Computed values

crystal  symmetry  case  functional  density of states within about 0.2 eV of the Fermi level [states/eV per atom]
Y-Ni-Cu-Zn compound YNiCuZn  No. 160  (112̄0) facet, 8.3 Å slab  DFT (r2SCAN)  0.579